Simulation summary

interstitial H atom near the interface of a SiO₂ layer on Si(110), amorphous SiO₂ layer, 3.0 Å away from interface 2, bonded to 1 oxygen when the charge is +1 and to 1 silicon when it is -1
functional: hybrid DFT (HSE06)
remark: one site in one model; its rebonding leaves an atom further out short of a bond; the H stays a proton, with its electrons on the stack's own atoms; this method missed its lab check
isotropic 29Si hyperfine parameter at the most spin-polarized atom in charge state 0: -279.8 MHz